DFT results

| compound | space group | case | method | remark | result |
|---|---|---|---|---|---|
| Cd2SSe | Cm | +1% biaxial strain in the (100) plane, other dimensions held | PBE | - | m_h* (harmonic average over directions) 0.233 m_e; strain-induced change in total energy 1.552 meV atom⁻¹; average in-plane stress (tensile positive) 1.041 GPa |
| ordered In0.5Ga1.5O3 | Cm | P = 12 GPa | PBE+D3(BJ) | doubtful | m_h* (harmonic average over directions) 0.926 m_e |